Calculated properties

1. defect-pyrochlore RbNbO3, stress-free: PBEsol (remark: not checked against measurements; the perovskite cell is probably only metastable; the defect-pyrochlore cell's phonons weren't tested) total energy with respect to the perovskite phase 41.2 meV per formula unit